- LaIrGe₂Si (space group I4mm): r2SCAN meta-GGA mean atomic volume 19.4 A^3/atom
- YScAg₂Sn₂ (space group P3m1): r2SCAN meta-GGA reflectivity at 450 nm 49 %, reflectivity at 550 nm 52 %, reflectivity at 633 nm 57 %, reflectivity at 650 nm 58 %